Calculated properties

1. Au in Fm-3m, uniaxial [111] strain of +0.75%: optB86b-vdW (remark: doubtful: the k-mesh, or the interpolation on it, may be too coarse) energy relative to the unstrained cell -0.086 meV/atom, uniaxial stress, positive in tension 0.032 GPa
2. Bi3AsSe6 in R3m, (0001) in-plane biaxial strain of +1%: r²SCAN+D3(BJ) energy relative to the unstrained cell 1.580 meV/atom, mean in-plane stress, positive in tension 0.915 GPa
3. HfMoSi2C4 in P3m1, (0001) in-plane biaxial strain of -2%: HSE energy relative to the unstrained cell 13.77 meV/atom, mean in-plane stress, positive in tension -9.162 GPa
4. ordered Mg0.5Cd0.5S0.25Se0.75 in P3m1, (11-20) in-plane biaxial strain of +1%: GGA-PBEsol energy relative to the unstrained cell 1.142 meV/atom, mean in-plane stress, positive in tension 0.706 GPa
5. HfGeO4 in I41/a, uniaxial [100] strain of +1.2%: GGA-PBEsol energy relative to the unstrained cell 1.443 meV/atom, uniaxial stress, positive in tension 3.761 GPa
6. CsInBr2 in R-3m, (0001) in-plane biaxial strain of +0.75%: rev-vdW-DF2 energy relative to the unstrained cell 0.214 meV/atom, mean in-plane stress, positive in tension 0.092 GPa
7. Na2CsNbO4 in I-42m, -1% biaxial strain in the (001) plane: PET-OMAD-S (machine-learned potential) energy relative to the unstrained cell 0.947 meV/atom, mean in-plane stress, positive in tension -0.858 GPa
8. 2H-WSe2, uniaxial [11-20] strain of +0.5%: r²SCAN+D3(BJ) energy relative to the unstrained cell 0.283 meV/atom, uniaxial stress, positive in tension 0.941 GPa